1. RhPd<sub>2</sub>Pt<sub>6</sub> (Immm): PET-OMat-S (machine-learned potential) v<sub>t</sub> (polycrystal) 1.676 km s⁻¹, Θ<sub>D</sub> (elastic) 227.1 K
2. VMn5Ga4 (P4/mmm): GGA-PBEsol v<sub>t</sub> (polycrystal) 2.805 km s⁻¹, Θ<sub>D</sub> (elastic) 404.0 K
3. TaCrAlC (P-6m2): GGA-PBEsol v<sub>t</sub> (polycrystal) 3.760 km s⁻¹, Θ<sub>D</sub> (elastic) 532.6 K
4. Cd<sub>3</sub>HgGe<sub>2</sub>Te<sub>8</sub> (C2): PET-MAD-S 1.6 (machine-learned potential) v<sub>t</sub> (polycrystal) 1.439 km s⁻¹, Θ<sub>D</sub> (elastic) 145.6 K